We ran r2SCAN+rVV10, from the optical spectrum on In4SnBi4 (#87) and found that its Drude plasma frequency is 6.25 eV.

When Sc6Ni2Si (Immm) is calculated with r2SCAN, from the optical spectrum, the Drude plasma frequency is 1.50 eV.

We ran r2SCAN, from the optical spectrum on FeCo2 (P4/mmm) and found that its Drude plasma frequency is 7.19 eV.

When Sc3AsTe (P21/m) is calculated with r2SCAN+rVV10, from the optical spectrum, the Drude plasma frequency is 1.94 eV.

We ran PBEsol, from the optical spectrum on KTa3S6 (#189) (wavelength: 555, thickness: 200) and found that its Drude plasma frequency is 2.49 eV.

When Nb6SiC3 (#11) is calculated with r2SCAN, from the optical spectrum, the Drude plasma frequency is 2.47 eV.

We ran r2SCAN, from the optical spectrum on ThAl4Si2 (#65) and found that its Drude plasma frequency is 5.45 eV.

We ran r2SCAN+rVV10, from the optical spectrum on TiTa2Mo (#216) and found that its Drude plasma frequency is 7.71 eV.

When DyAl2Ge2 (P-3m1) is calculated with r2SCAN, from the optical spectrum, the Drude plasma frequency is 4.85 eV.

When MnP-type PdGe (Pnma) is calculated with r2SCAN+rVV10, from the optical spectrum, the Drude plasma frequency is 5.18 eV.

We ran r2SCAN, from the optical spectrum on U2Co3Si (P63/mmc) and found that its Drude plasma frequency is 2.96 eV.

When LiY3Te4 (#139) (wavelength: 633, thickness: 10) is calculated with PBEsol, from the optical spectrum, the Drude plasma frequency is 3.85 eV.

When Na12LiTl6 (R-3) is calculated with r2SCAN+rVV10, from the optical spectrum, the Drude plasma frequency is 2.32 eV.

We ran PBEsol, from the optical spectrum on BaSr8Ca4 (#87) (wavelength: 633, thickness: 10) and found that its Drude plasma frequency is 2.10 eV.

When W2P3 (#12) is calculated with r2SCAN, from the optical spectrum, the Drude plasma frequency is 2.89 eV.

We ran r2SCAN, from the optical spectrum on CaTaN2 (#166) and found that its Drude plasma frequency is 5.35 eV.

When FeTi6N4 (#63) is calculated with r2SCAN+rVV10, from the optical spectrum, the Drude plasma frequency is 3.24 eV.

When La3MgO (Pm-3m) is calculated with r2SCAN, from the optical spectrum, the Drude plasma frequency is 4.38 eV.

When Sc3Zr2Sb3 (#193) is calculated with r2SCAN+rVV10, from the optical spectrum, the Drude plasma frequency is 3.03 eV.

We ran r2SCAN, from the optical spectrum on Ti4NiBi2 (#140) and found that its Drude plasma frequency is 1.10 eV.

We ran r2SCAN, from the optical spectrum on Dy5Ru2Bi (#140) and found that its Drude plasma frequency is 2.50 eV.

When TaTe5 (#63) (wavelength: 633, thickness: 10) is calculated with r2SCAN, from the optical spectrum, the Drude plasma frequency is 3.38 eV.

When V10Ge3Si3 (Fmm2) (wavelength: 800, thickness: 10) is calculated with PBEsol, from the optical spectrum, the Drude plasma frequency is 1.96 eV.

We ran r2SCAN, from the optical spectrum on SrHf3N4 (#194) and found that its Drude plasma frequency is 4.70 eV.